Calculated properties

Calculations on RuNiGe₂ (space group P2₁, No. 4) (+1% biaxial strain in the (010) plane) with DFT (PBE) yield a volume of 13.9 Å³/atom.

With DFT (PBEsol), we obtain for Sn₄S₅Se₃ (space group R3m, No. 160) (-0.75% uniaxial strain along [1-100]) a hole mass (harmonic mean over directions) of 0.666 m_e, an energy relative to the unstrained cell of 0.311 meV/atom and a uniaxial stress, positive in tension of -0.507 GPa.